Calculated properties

At the PBEsol level, Ta2AuMg (P4/mmm, No. 123) (remark: without LO-TO splitting) shows a highest phonon wavenumber at q = 0 (without LO–TO splitting) of 271 1/cm.
According to PBEsol, CdB2SiO6 (R-3) (remark: without LO-TO splitting) has a highest phonon wavenumber at q = 0 (without LO–TO splitting) of 1246 1/cm.
At the HSE06 level, NiTa (P4/nmm, No. 129) (remark: without LO-TO splitting) shows a highest phonon wavenumber at q = 0 (without LO–TO splitting) of 232 1/cm.
At the PET-MAD-S 1.6 (machine-learned potential) level, CuCdAlSe3 (Cm, No. 8) (remark: without LO-TO splitting) shows a highest phonon wavenumber at q = 0 (without LO–TO splitting) of 369 1/cm.
According to PBEsol, MgZn4Se5 (R3m, No. 160) (remark: without LO-TO splitting) has a highest phonon wavenumber at q = 0 (without LO–TO splitting) of 322 1/cm.
At the r2SCAN level, Mg2NiZn (Fm-3m, No. 225) (remark: without LO-TO splitting) shows a highest phonon wavenumber at q = 0 (without LO–TO splitting) of 292 1/cm.
At the PBEsol level, beta-MoB (Cmcm) (remark: without LO-TO splitting) shows a highest phonon wavenumber at q = 0 (without LO–TO splitting) of 702 1/cm.
At the r2SCAN level, beta-Sn3N4 (P6_3/m, No. 176) (remark: without LO-TO splitting) shows a highest phonon wavenumber at q = 0 (without LO–TO splitting) of 776 1/cm.
At the PBEsol level, Mg3Zr2 (R-3m, No. 166) (remark: without LO-TO splitting) shows a highest phonon wavenumber at q = 0 (without LO–TO splitting) of 247 1/cm.
According to PBEsol, PbGaAlSe4 (P4/nbm, No. 125) (remark: without LO-TO splitting) has a highest phonon wavenumber at q = 0 (without LO–TO splitting) of 386 1/cm.
According to HSE06, Hf3C2F (P-3m1, No. 164) (remark: without LO-TO splitting) has a highest phonon wavenumber at q = 0 (without LO–TO splitting) of 640 1/cm.
At the vdW-DF2 level, MnSiO3 (R-3, No. 148) (remark: without LO-TO splitting) shows a highest phonon wavenumber at q = 0 (without LO–TO splitting) of 724 1/cm.